DFT results

Crystal & System & Method & Remark & Quadrupole coupling C_Q of ⁷¹Ga [MHz] \\
\hline
amorphous InGaZnO4 of low density (5.24 g/cm³) & Ga atom (bonded to 4 O; 2.77 Å from the defect) at an O vacancy holding one H (charge +1; as H on metal; the missing O was bonded to 2 Ga and 1 Zn; nearest metals Ga at 1.7 Å, Zn at 1.8 Å, Ga at 2.8 Å, Zn at 3.4 Å and Ga at 3.7 Å) & LAK on r2SCAN geometries & such values missed their lab check; a learned potential made the glass; the structure isn't a minimum in HSE06; includes a lasting rearrangement of the glass & 12.0 \\